DFT results

We ran r2SCAN on r2SCAN+rVV10 geometries on a C atom (in C2H6Ga; bonded to 3 H and Ga; C-Ga 1.97 Å) of reacted GaMe3 (split into C2H6Ga (on O) and CH3 (on Ga)) on bare amorphous InGaZnO₄ substrate (coverage 0.86 per nm²) (remark: one small patch, and a learned potential made the glass; other products may be lower) and found that its atoms-in-molecules (AIM) charge on C in the ground state is -0.48 e, its Bader charge on C in the core-hole state, including the charge of the hole is -1.23 e and its increase in the adsorbate's Bader electron population with the core hole (an overestimate of the charge transfer) is 0.17.

We ran HSE06 on r2SCAN+rVV10 geometries on a free-standing (100) film of 6 cation layers cut from cubic (Fm-3m) HfO2 (bare, held to its symmetry) (remark: not checked against measurements; keeps its phase only while its symmetry is held) and found that its specific surface energy (mean of both faces) is 2.5 J/m^2, its ΔE_tot w.r.t. the bulk P21/c phase is 898.8 meV per cation and its absolute vacuum-level difference between the two surfaces is 0.00 eV.

We ran transition-state theory on r2SCAN+rVV10 on the reaction Co(CO)3(NO) → Co(CO)2(NO)* + CO on amorphous Si₃N₄ with surface densities of 4.3 NH₂ and 4.3 NH per nm² (1.16 nm² cell, gas at 10 Pa) (remark: this method missed its lab check on sticking probabilities; its edge-sharing tetrahedra may be unusually reactive; one patch of a glass that a learned potential made; the adsorbed and transition states count from slightly different forms of the surface; the slab has a lower form) and found that its Arrhenius parameter Ea for the rate constant from the adsorbed state at 250 °C is 1.09 eV, its base-10 logarithm of the Arrhenius A factor for reaction from the adsorbed precursor state in s⁻¹ at 250 °C is 12.8 and its decadic logarithm of the rate coefficient in s⁻¹ for reaction out of the adsorbed state at 250 °C is 2.3.

When the reaction HCOOH* + Cl* → HCOO* + HCl* on Mo(110) precovered with 5.3 Cl per nm² (1.12 nm² cell) is calculated with RPBE//rev-vdW-DF2 (remark: only an estimate, as no saddle converged), the TS energy shift, covered minus clean surface, gas-referenced is 1.00 eV.